First-principles data

Formula	Symmetry	Functional	Energy of mixing from Ga2AlPTe3 and In2AlPTe3 in the Cm structure [meV/atom]
InGaAlPTe$_3$	Cm, no. 8	vdW-DF3-opt1	0.379